AM05 run on NiRh7 [Fm-3m, #225], neutral point defect V_{Rh} (next to 2 Ni and 10 Rh), 32-atom supercell, Ni-rich conditions (remark: doubtful: it includes the strain energy of another functional's geometry) finished: E_form = 2.22 eV